Simulation summary

Compound, System, Theory, Remark, -3/-4 trap level above the valence band edge of 4H-SiC [eV]
V_Si near the interface of 4H-SiC with SiO₂ on both polar c-plane faces, "4H-SiC(0001) Si-face/SiO₂, interface no. 1, 3.2 Å on the semiconductor side", HISS, one site in one model; one charge is only metastable; the same calculation in HSE06 missed its lab check, 3.73